DFT results

At the GGA-PBEsol level, V3Cr3GeSi (Ia-3, No. 206) shows a net magnetic moment μ of 0.0 μ_B/atom.
According to r²SCAN, NiS (P213) (remark: the magnetic order is undecided) has a maximum local moment m_max of 1.07 Bohr magnetons, a Js of 0.20 T, an abs((N_↑ − N_↓)/(N_↑ + N_↓)) at EF of 47 % and a magnetic energy difference ΔE = E_other − EFM (lowest-energy other order) of 2 meV per magnetic atom. In the lab, NiS (nickel arsenide structure, P63/mmc) shows an ordered moment of 1.7 μB (for Ni, low-temperature antiferromagnetic phase).